r²SCAN run on trigonal In5GaP5As in P3m1, trigonal, neutral missing In atom (site 3 of 5), 48-atom supercell, elemental reference states (remark: doubtful) finished: ΔEf = 4.27 eV